Computed values

Within HSE06, substitutional magnesium on the germanium site (MgGe) in quartz-type GeO$_{2}$ (charge -1, spin 1/2, about C2 symmetry, nucleus: Ge with 4 O at 1.74 to 1.76 Å, 1.74 Å from the atom with the most spin, mean of 2 alike) is found to have a C$_{Q}$(⁷³Ge) of 19.7 MHz, an electric field gradient asymmetry parameter of 0.68, a Voronoi atomic spin population ρ of -0.005 electrons, a l = 0 projected spin population in the atom's PAW sphere of -0.005 electrons, a p-projected spin magnetization within the atom's PAW sphere of -0.007 electrons and a d-projected spin magnetization within the atom's PAW sphere of 0.005 electrons.